First-principles data

iridium (100) surface, bare before adsorption, with 10.2 × 10¹⁴ Br atoms/cm² adsorbed, reaction HBr(g) → Br(surface) + 1/2 H2(g), cell area 1.18 nm² by RPBE//r2SCAN+rVV10 (remark: r2SCAN+rVV10 missed its lab check) -> mean reaction energy (from zero up to this coverage) -0.34 eV
α-cristobalite SiO2(101) slab with 4.9 single Si–OH groups per square nanometer of surface, reaction Ga-O-H* + Sn(NMe2)4 → Ga-O-Sn(NMe2)3* + HNMe2 (next cycle's ligand exchange; following O-H* + GaMe3 → O-GaMe2* + CH4 and then O-GaMe2* + H2O → O-GaMe(OH)* + CH4 and then O-GaMe(OH)* + H2O → O-Ga(OH)2* + CH4; the grafted Ga is bonded to one O and one OH of the surface), simulation cell of area 1.63 nm² by r2SCAN+rVV10 (remark: the starting surface has a lower form; charges from the smooth valence density) -> Bader charge of the reacting O atom at the transition state -1.28 e, Bader charge of the reacting H atom at the transition state 0.56 e, Bader charge of the reacting Sn atom at the transition state 2.12 e, Bader charge of the reacting N atom at the transition state -1.26 e
bare W(110) slab, surface W atom (bonded to 10 W, and to Cl and Ti of the adsorbate; level with the adsorbate-free surface's top heavy atom; one of 4 alike) beside intact adsorbed TiCl4, areal coverage of 0.88 per square nanometer by r2SCAN on r2SCAN+rVV10 geometries (remark: at best metastable, as a reacted form is lower) -> Bader charge of W (ground state) 0.08 e, Bader charge of W (with the core hole, counting its charge) -0.52 e, range of the initial-state W 4f7/2 shifts over the like atoms (highest less lowest) 0.18 eV
XeF2 on NH2/H-terminated Si(100)-(2×1), one of each per dimer, with the NH2 groups all on one side of the dimer row, coverage 0.85 per nm², reacted: split into Xe (unbound) and 2 × F (on Si), 2 Xe-F bonds opened by HSE06-D3//r2SCAN+rVV10 (remark: not checked against measurements; other products may be lower) -> reactive adsorption energy from the gas (negative if exothermic) -6.95 eV
Ru(10-11) with O at the transition state for inward diffusion, 4.5 oxygen atoms per square nanometre adsorbed (3 per cell), the most weakly bound one between its most stable site up to 2.15 Å deep and its most stable site 2.15 to 4.3 Å deep, the others staying on the surface by rev-vdW-DF2 -> largest displacement of a host atom (in the cell, from all its O atoms together) 0.39 Å, strain energy of the host lattice (in the cell, from all its O atoms together) 2.30 eV
amorphous multicomponent oxide with In, Ga and Zn cations in a mole ratio of 1:1:4, O atom (bonded to 2 In and 2 Zn; 3.34 Å from the defect) at interstitial H (charge -1; as a hydroxyl; nearest metals Ga at 2.5 Å, Zn at 2.6 Å, Zn at 2.6 Å, Zn at 2.9 Å and Ga at 2.9 Å) by r²SCAN (remark: such values missed their lab check; a learned potential made the glass; it may ionize in a larger cell; metals trap two of the electrons, and in HSE06 such forms are almost never as stable as charge +1; the sign means little, as η is near 1) -> quadrupole coupling C_Q of ¹⁷O 2.06 MHz, field-gradient asymmetry η 0.90
m-HfO2, interstitial N paired with Ta on the Hf site (N_i–Ta_Hf), charge -3, spin 1/2, about C1 symmetry, nucleus: Hf with 7 O at 2.04 to 2.65 Å and 1 N at 2.14 Å, 3.02 Å from the atom with the most spin by r2SCAN on HSE06 geometries -> net spin on the atom (in its Voronoi cell) 0.045 electrons
shorted FeCAP made of (001)-oriented Pca21 Hf0.5Zr0.5O2 and Mo(110) electrodes, 8 cation planes thick, ordered alloy, bcc Mo strained to fit the film, abrupt single-domain model, polarization counted from cubic fluorite, with Sr in place of all the outermost cations and 1 O removed for each outermost cation at its top interface, polarized toward the top interface, planes counted from the interface that the polarization points away from by r2SCAN+rVV10 (remark: not checked against measurements; the film became distorted at an interface) -> out-of-plane polar cation-anion offset in cation plane 2 0.32 Å, out-of-plane polar cation-anion offset in cation plane 3 0.33 Å, out-of-plane polar cation-anion offset in cation plane 4 0.34 Å, out-of-plane polar cation-anion offset in cation plane 5 0.35 Å, out-of-plane polar cation-anion offset in cation plane 6 0.37 Å, out-of-plane polar cation-anion offset in cation plane 7 0.19 Å
dissociation of adsorbed SiBrI2 into adsorbed SiI2 and adsorbed Br on the Si-terminated (021) surface of ZrSi2 (c < a < b setting) by rev-vdW-DF2 (remark: this method missed its lab check) -> activation barrier from the adsorbed reactant 0.43 eV
EtOH adsorbed on fluorinated MgO(111), with 13.1 bridging F per nm², intact molecule, surface coverage 1.09 nm^-2 by r2SCAN+rVV10 -> net Bader charge on the adsorbate 0.01 e, vacuum level shift on adsorption -0.18 eV
corundum (Al2O3), Ga on the Al site paired with C on the Al site (Ga_Al–C_Al), charge 0, spin 1/2, about C1 symmetry, nucleus: O with 1 C at 1.39 Å and 3 Al at 1.97 to 2.18 Å, 1.39 Å from the atom with the most spin by r2SCAN on HSE06 geometries (remark: this charge is never the stable one; in a test radical the isotropic part was over 25% off the all-electron value) -> isotropic ¹⁷O hyperfine coupling a -21.6 MHz, axial ¹⁷O hyperfine coupling b (A∥ = a + 2b) -13.7 MHz
hydroxylated rutile SnO2 (110) surface with terminal and bridging OH densities of 4.7 and 4.7 nm⁻² respectively, reaction O-H* + SnMe(NMe2)3 → O-SnMe(NMe2)2* + HNMe2 (first ligand exchange), surface supercell of 1.29 nm² by HSE06-D3(BJ)//r2SCAN+rVV10 (remark: not checked against measurements; sensitive to the slab's thickness) -> adsorption energy before reaction (negative if bound) -1.13 eV, reaction energy (from the separated reactants to the separated products) -1.25 eV, reaction energy (from the separated reactants to the separated products, at the best site found) -1.29 eV, reaction energy (from the separated reactants to the adsorbed products, before desorption) -1.80 eV, desorption energy of the gaseous product 0.54 eV
wurtzite GaN (P63mc), Ca on Ga's site next to Cd on Ga's site, net spin 1 μB at charge +1 and 0 μB at charge 0 by r²SCAN (remark: the spin is unsure; may be a broken-symmetry spin state; one charge would lose its carrier to a band; depends on the cell's size; such energies were too low in their lab check) -> vertical emission energy if radiative (electron capture at charge +1) 2.36 eV
amorphous In-Ga oxide (In:Ga = 1:2), O atom (bonded to 1 In and 2 Ga; 3.26 Å from the defect) at an O vacancy (charge 0; the missing O was bonded to 2 In and 1 Ga; nearest metals Ga at 1.6 Å, In at 1.7 Å, In at 2.7 Å, In at 2.9 Å and Ga at 3.4 Å) by r²SCAN (remark: such values missed their lab check; a learned potential made the glass) -> quadrupole coupling C_Q of ¹⁷O 6.17 MHz, field-gradient asymmetry η 0.27
aqueous cleavage of the Si-O bond of Si-OH at a corner of the cage Si4O6, whose other corners bear H (a cluster model of SiO2) by HF2⁻, 3 additional explicit water molecules, 1 M etchant, associative mechanism by PBE0-D3(BJ)/SMD//B3LYP-D4 (remark: this method missed its lab check; the change with temperature is unreliable) -> log10 of the Eyring rate per bond in s⁻¹ (80 °C, 1 mol/L of etchant) 5.7
cubic La2O3, interstitial Pd (Pd_i), atoms exchanged with reservoirs of the pure elements by HSE06 (remark: a lower state may be missing; a hybrid suits this metal reservoir poorly; not checked against measurements) -> formation energy with Fermi level at valence band top (charge -3) 15.26 eV
diamond-cubic Ge (Fd-3m), Al on Ge's site next to N on Ge's site, at the measured lattice, charge -1, spin 1/2, about Cs symmetry, nucleus: Ge with 4 Ge at 2.45 Å, 6.2 Å from the atom with the most spin, mean of 2 alike by PBEsol on HSE06 geometries (remark: this charge is never the stable one; the isotropic part lacks core polarization) -> isotropic ⁷³Ge hyperfine coupling a -10.4 MHz, axial ⁷³Ge hyperfine coupling b (A∥ = a + 2b) -0.89 MHz
InGaZnO4 (amorphous, low density, 5.24 g/cm³), O atom (bonded to 1 In, 1 Ga and 1 Zn; 3.37 Å from the defect) at interstitial H (charge -1; as a hydroxyl; nearest metals Zn at 2.5 Å, Zn at 2.6 Å, In at 2.8 Å, Ga at 2.9 Å and Zn at 3.1 Å) by HSE06 on r2SCAN geometries (remark: such values missed their lab check; a learned potential made the glass; the structure isn't a minimum in HSE06; metals trap two of the electrons, and in HSE06 such forms are almost never as stable as charge +1) -> quadrupole coupling C_Q of ¹⁷O -5.47 MHz
amorphous In-Zn oxide (In:Zn = 1:2), O atom (bonded to 1 In and 3 Zn; 3.22 Å from the defect) at an O vacancy holding two H (charge +2; as one H on metal and a hydroxyl; the missing O was bonded to 2 In and 1 Zn; nearest metals Zn at 1.9 Å, In at 2.0 Å, In at 2.0 Å, In at 3.2 Å and Zn at 3.9 Å) by r²SCAN (remark: not checked against measurements; a learned potential made the glass; without the cell's charged background, about 0.2 eV higher per unit of positive charge; with the core hole its sign may differ) -> initial-state O 1s binding-energy shift (relative to its element's mean in the defect-free film) 0.37 eV, initial-state O 1s binding-energy shift (relative to the same atom without the defect) 0.21 eV
bare Al(111) slab, C atom (bonded to 3 H and Si; one of 2 alike) of intact adsorbed SiMe2(NMe2)2, areal coverage of 0.91 per square nanometer by r2SCAN+rVV10 -> bond length C-H 1.09 Å, bond length C-Si 1.86 Å, height above the adsorbate-free surface's top heavy atom 3.6 Å
β-Ga2O3 (C2/m, no. 12), O-site vacancy paired with Al on the Ga site (V_O–Al_Ga), with the Ga site 6-coordinated by O (⟨d⟩ = 2.00 Å) and the O site 4-coordinated by Ga (⟨d⟩ = 2.01 Å), net spin moment 0 μ_B at q = +2, 1 μ_B at q = +1, q = +1 metastable by HISS + one-dimensional multiphonon theory with HSE06 coupling (remark: one charge is never the lowest (negative U); it has rearranged away from the named sites; the pair isn't bound at some charges; from an extrapolated curve; near or past the s-wave limit, so it only shows fast capture; such values missed their lab check badly, and real capture can be far faster) -> direct multiphonon capture cross-section at 300 K (electron capture at charge +2) 4.3e-12 cm²
wurtzite AlN (P63mc, no. 186), Mg on the Al site paired with Ge on the Al site (Mg_Al–Ge_Al), charge +1, spin 1/2, about Cs symmetry, nucleus: N with 4 Al at 1.89 to 1.90 Å, 2.9 Å from the atom with the most spin, mean of 2 alike by r2SCAN on HSE06 geometries -> quadrupole coupling eQVzz/h of ¹⁴N 0.39 MHz, net spin on the atom (in its Voronoi cell) 0.063 electrons
4H-SiC, P on the Si site paired with Be on the Si site (P_Si–Be_Si), 4H, Q = 0, total spin S = 1/2, one h and one k Si site, approximate C1 site symmetry by DD-PBE0 on HSE06 geometries -> net spin on all the Be atoms 0.06 electrons, net spin on all the C atoms 0.89 electrons, net spin on all the P atoms 0.00 electrons, net spin on all the Si atoms 0.05 electrons
Nb4N3 (I4/mmm, no. 139), Au diffusion via vacancies, Nb-site substitutional–vacancy pair, vacancy also on the Nb site by RPBE on r2SCAN geometries (remark: not checked against measurements; activation energies built on it missed their lab check) -> migration barrier (within the (001) plane) 3.73 eV, upper bound on the migration barrier (in all three dimensions) 4.40 eV, top of the highest hop in which the guest moves (above the lowest guest-vacancy pair) 2.01 eV